First-principles data

crystal, symmetry, theory, cell volume per atom [Å³ per atom]
Cd4S3Se, Pm, Stillinger-Weber (force field), 26